1. methylated amorphous SiO2 (a model of SiOCH), with 2.8 Si-CH3 and 1.4 OH per nm², reaction O-H* + Ru(EtCp)2 → O-Ru(EtCp)* + EtCpH (Ru(EtCp)2 = bis(ethylcyclopentadienyl)ruthenium) at a full inhibitor layer of 1,3-diisopropylimidazol-2-ylidene (bound by IiPr + H* → C9H17N2*; 0.7 per nm²), 1.45 nm² cell: r²SCAN+rVV10 (remark: one patch of a glass that a learned potential made; the slab may have a lower form) d(H–C) of the reacting pair at the TS 1.29 Å, d(Ru–O) of the reacting pair at the TS 2.10 Å, d(O–H) of the reacting pair at the TS 1.32 Å, reacting Ru-C distance at the transition state, shortest of 5 2.26 Å, longest of the 5 reacting Ru–C distances at the transition state 3.10 Å
2. a-Al2O3 slab with 7.2 surface OH per nm², reaction O-H* + Mo(MeCp)(CO)2(NO) → O-Mo(CO)2(NO)* + MeCpH (Mo(MeCp)(CO)2(NO) = dicarbonyl(methylcyclopentadienyl)(nitrosyl)molybdenum) at a full inhibitor layer of (dimethylamino)trimethylsilane (bound by SiMe3(NMe2) + H* → SiC3H9* + C2H7N; 2.7 per nm²), less one molecule per cell,, cell footprint 1.11 nm²: r²SCAN+rVV10 (remark: an unconfirmed saddle; one patch of a glass that a learned potential made; the slab has a lower form) d(H–C) of the reacting pair at the TS 1.25 Å, d(Mo–O) of the reacting pair at the TS 2.04 Å, d(O–H) of the reacting pair at the TS 1.43 Å, reacting Mo-C distance at the transition state, shortest of 5 2.61 Å, longest of the 5 reacting Mo–C distances at the transition state 3.30 Å
3. Cu2O(100) with 5.6 bridging OH per nm² (a model of copper's native oxide), reaction O-H* + Ru(tmm)(CO)3 → O-Ru(CO)3(tmm·H)* (Ru(tmm)(CO)3 = tricarbonyl(trimethylenemethane)ruthenium) at a full inhibitor layer of acetic acid (bound by AcOH + OH* → C2H3O2* + H2O; 5.6 per nm²), less one molecule per cell,, 1.43 nm² cell: r²SCAN+rVV10 (remark: other bonds change too) d(H–C) of the reacting pair at the TS 1.47 Å, d(Ru–O) of the reacting pair at the TS 2.78 Å, d(O–H) of the reacting pair at the TS 1.27 Å, d(Ru–C) of the reacting pair at the TS 2.33 Å
4. OH- and H-passivated Si(100)-(2×1) with one of each on every dimer and the OH groups lined up on a single side of the row, reaction O-H* + Ru(EtCp)2 → O-Ru(EtCp)* + EtCpH (Ru(EtCp)2 = bis(ethylcyclopentadienyl)ruthenium) at a full inhibitor layer of (dimethylamino)trimethylsilane (bound by SiMe3(NMe2) + H* → SiC3H9* + C2H7N; 3.4 per nm²), less one molecule per cell,, cell footprint 1.18 nm²: r²SCAN+rVV10 (remark: a spectator ligand has slipped on or left its metal; an unconfirmed saddle) d(H–C) of the reacting pair at the TS 2.19 Å, d(Ru–O) of the reacting pair at the TS 2.18 Å, d(O–H) of the reacting pair at the TS 1.46 Å, reacting Ru-C distance at the transition state, shortest of 5 2.12 Å, longest of the 5 reacting Ru–C distances at the transition state 2.19 Å
5. amorphous Si3N4 with 4.3×10¹⁴ cm⁻² NH2 and 4.3×10¹⁴ cm⁻² NH, reaction N-H* + Ru(PhEt)(Et-chd) → N-Ru(Et-chd)(PhEt·H)* (Ru(PhEt)(Et-chd) = (1-ethyl-1,4-cyclohexadiene)(ethylbenzene)ruthenium) at a full inhibitor layer of acetic acid (bound by AcOH + NH2* → C2H3O2* + NH3; 4.3 per nm²), cell footprint 1.16 nm²: r²SCAN+rVV10 (remark: one patch of a glass that a learned potential made; the slab has a lower form) d(H–C) of the reacting pair at the TS 1.38 Å, d(Ru–N) of the reacting pair at the TS 2.16 Å, d(N–H) of the reacting pair at the TS 2.38 Å, d(Ru–C) of the reacting pair at the TS 2.15 Å
6. clean (0001) facet of Ru, reaction [C6H5N]H* + Ru(EtCp)(dmpd) → [C6H5N]Ru(EtCp)* + Hdmpd (Ru(EtCp)(dmpd) = (2,4-dimethylpentadienyl)(ethylcyclopentadienyl)ruthenium) at a full inhibitor layer of aniline (bound by aniline → C6H6N* + ½ H2; 1.9 per nm²), cell footprint 1.57 nm²: r²SCAN+rVV10 d(H–C) of the reacting pair at the TS 1.39 Å, d(Ru–N) of the reacting pair at the TS 2.19 Å, d(N–H) of the reacting pair at the TS 1.44 Å, reacting Ru-C distance at the transition state, shortest of 5 2.10 Å, longest of the 5 reacting Ru–C distances at the transition state 3.00 Å
7. a-HfO2 slab with 6.7 surface OH per nm², reaction [C4H9O3P]H* + Hf(MeCp)2Me(OMe) → [C4H9O3P]Hf(MeCp)2(OMe)* + CH4 (Hf(MeCp)2Me(OMe) = methoxo(methyl)bis(methylcyclopentadienyl)hafnium) at a full inhibitor layer of butylphosphonic acid (bound by BuPO3H2 + OH* → PC4H10O3* + H2O; 3.3 per nm²), less one molecule per cell,, cell footprint 1.19 nm²: r²SCAN+rVV10 (remark: an unconfirmed saddle; one patch of a glass that a learned potential made) d(H–C) of the reacting pair at the TS 1.36 Å, d(Hf–O) of the reacting pair at the TS 3.55 Å, d(O–H) of the reacting pair at the TS 1.26 Å, d(Hf–C) of the reacting pair at the TS 2.40 Å
8. amorphous TiO2 with 4.1 OH per nm², reaction O-H* + Ru(EtCp)2 → O-Ru(EtCp)* + EtCpH (Ru(EtCp)2 = bis(ethylcyclopentadienyl)ruthenium) at a full inhibitor layer of acetic acid (bound by AcOH + OH* → C2H3O2* + H2O; 4.1 per nm²), less one molecule per cell,, 1.46 nm² cell: r²SCAN+rVV10 (remark: an unconfirmed saddle; one patch of a glass that a learned potential made) d(H–C) of the reacting pair at the TS 1.39 Å, d(Ru–O) of the reacting pair at the TS 2.15 Å, d(O–H) of the reacting pair at the TS 1.21 Å, reacting Ru-C distance at the transition state, shortest of 5 2.29 Å, longest of the 5 reacting Ru–C distances at the transition state 3.09 Å
9. a-Ta2O5 slab with 4.7 surface OH per nm², reaction O-H* + Ru(tmm)(CO)3 → O-Ru(CO)3(tmm·H)* (Ru(tmm)(CO)3 = tricarbonyl(trimethylenemethane)ruthenium) at a full inhibitor layer of acetylacetone (enol) (bound by Hacac + OH* → C5H7O2* + H2O; 3.1 per nm²), cell footprint 1.27 nm²: r²SCAN+rVV10 (remark: one patch of a glass that a learned potential made; the slab has a lower form) d(H–C) of the reacting pair at the TS 1.21 Å, d(Ru–O) of the reacting pair at the TS 2.97 Å, d(O–H) of the reacting pair at the TS 1.60 Å, d(Ru–C) of the reacting pair at the TS 2.47 Å
10. native oxide of tungsten, modeled as amorphous WO3 with 4.1 OH per nm², reaction O-H* + Ru(EtCp)2 → O-Ru(EtCp)* + EtCpH (Ru(EtCp)2 = bis(ethylcyclopentadienyl)ruthenium) at a full inhibitor layer of (dimethylamino)trimethylsilane (bound by SiMe3(NMe2) + H* → SiC3H9* + C2H7N; 2.7 per nm²), cell footprint 1.46 nm²: r²SCAN+rVV10 (remark: an unconfirmed saddle; one patch of a glass that a learned potential made) d(H–C) of the reacting pair at the TS 1.09 Å, d(Ru–O) of the reacting pair at the TS 2.27 Å, d(O–H) of the reacting pair at the TS 2.49 Å, reacting Ru-C distance at the transition state, shortest of 5 2.17 Å, longest of the 5 reacting Ru–C distances at the transition state 2.90 Å
11. hydroxylated monoclinic ZrO2 (-111) surface with a bridging OH density of 4.5 nm⁻², reaction O-H* + Ru(tmm)(CO)3 → O-Ru(CO)3(tmm·H)* (Ru(tmm)(CO)3 = tricarbonyl(trimethylenemethane)ruthenium) at a full inhibitor layer of acetic acid (bound by AcOH + OH* → C2H3O2* + H2O; 4.5 per nm²), less one molecule per cell,, cell footprint 1.33 nm²: r²SCAN+rVV10 d(H–C) of the reacting pair at the TS 1.22 Å, d(Ru–O) of the reacting pair at the TS 3.12 Å, d(O–H) of the reacting pair at the TS 1.55 Å, d(Ru–C) of the reacting pair at the TS 2.61 Å
12. a-InGaZnO4 slab with 6.9 surface OH per nm², reaction O-H* + Ru(EtCp)2 → O-Ru(EtCp)* + EtCpH (Ru(EtCp)2 = bis(ethylcyclopentadienyl)ruthenium) at a full inhibitor layer of butanethiol (bound by BuSH + OH* → C4H9S* + H2O; 5.2 per nm²), less one molecule per cell,, cell footprint 1.16 nm²: r²SCAN+rVV10 (remark: a spectator ligand has slipped on or left its metal; one patch of a glass that a learned potential made; the reference layer relaxed to a lower form; the slab has a lower form) d(H–C) of the reacting pair at the TS 1.14 Å, d(Ru–O) of the reacting pair at the TS 3.28 Å, d(O–H) of the reacting pair at the TS 1.76 Å, reacting Ru-C distance at the transition state, shortest of 5 2.15 Å, longest of the 5 reacting Ru–C distances at the transition state 2.37 Å